Within r²SCAN+D3(BJ), Te substituting for Se (site 3 of 4) in Nb2WReSe8 (space group Pmm2) (1 in 16) is found to have a spin polarization around the Fermi energy of -20.53 %.
Within DFT (PBEsol), neutral antisite manganese on the zirconium sublattice (MnZr) in trigonal Hf3Zr3MnSn2 (space group P31m) (27-atom simulation cell, with respect to the elemental phases) is found to have an E_form of 1.51 eV.
Within DFT (PBEsol), titanium at the aluminum position (TiAl) in L21 NbRu2Al (1 out of 8) is found to have a substitutional energy of 0.55 eV.
Within DFT (PBEsol), europium at the barium position (EuBa) in cubic BaPt4In (space group F-43m) (1 out of 4) is found to have an a-axis lattice constant of 7.690 Å, an average distance from the dopant site to its 16 nearest neighbors of 3.175 Å and a ΔV_atom/V_atom of -1.337 %.
Within DFT (PBEsol), silicon at the platinum position (SiPt) in L12 TiPt3 (1 out of 24) is found to have a substitutional energy of 1.41 eV.
Within HISS, monoclinic Ta4Nb2Si2C7P (space group Pm) (short dopant–dopant distance) is found to have an average DOS within approximately ±0.4 eV of the Fermi level of 0.174 states/eV per atom.
tetragonal IrCoNi2Al4(1 0 0) (space group I4mm) (4.0 Å thin film) was studied in r2SCAN meta-GGA, where its average DOS within approximately ±0.2 eV of the Fermi level equals 0.696 states/eV per atom.
Neutral antisite niobium on the lead sublattice (NbPb) in tetragonal Pb2HfNbO6 (space group I4mm) (30-atom simulation cell, with respect to the elemental phases) was studied in r2SCAN meta-GGA, where its E_form equals 0.57 eV.
Within r2SCAN meta-GGA, the (11-20) surface of KRhF6 (space group R-3m) (7.5 Å film) is found to have a computed VBM–CBM gap of 0.31 eV.
Within HSE06 hybrid DFT, the (010) surface of MnZnF4 (space group P21/c) (9.6 Å film) (remark: not the ground state) is found to have a magnetic moment per atom of 0.83 μB per atom.
Within HSE06 hybrid DFT, tetragonal Na5HCl4(1 0 0) (space group I4/mmm) (5.9 Å thin film) is found to have a computed VBM–CBM gap of 3.75 eV.
trigonal PdNi2InSb(11-20) (space group P3m1) (6.3 Å thin film) was studied in HSE12s (remark: doubtful: it includes the strain energy of another functional's geometry), where its surface energy per unit area equals 1.11 J/m2.
Within HSE06 hybrid DFT, tetragonal Sc2HfIn3(1 1 0) (space group P4/mmm) (8.9 Å thin film) (remark: doubtful: it includes the strain energy of another functional's geometry) is found to have a surface energy per unit area of 1.13 J/m2.
tetragonal TiIrCoAl(1 1 0) (space group P4mm) (10.6 Å thin film) was studied in SG4, where its vacuum work function equals 4.49 eV.
A neutral Pd interstitial in SrPdP (space group P-6m2) (24-atom cell, from the pure elements) was studied in HSE06 hybrid DFT (remark: doubtful: it includes the strain energy of another functional's geometry), where its E_form equals 0.43 eV.
Within optPBE-vdW, monoclinic PdPtCu2O4 (space group P2/m) is found to have a computed VBM–CBM gap of 0.00 eV.